DFT results

Within HISS, the neutral point defect Ti_Cu in Ti6CuZn (space group P4/mmm) (32-atom cell) is found to have a density of states within about 0.4 eV of the Fermi energy of 0.803 states/eV per atom.